Simulation summary

BaAuGa2Si (I4mm, no. 107) by r2SCAN → V/N 22.0 Å3/atom
V3Mo5 (P4/mmm), at 16 GPa by HSE06 → V/N 13.6 Å3/atom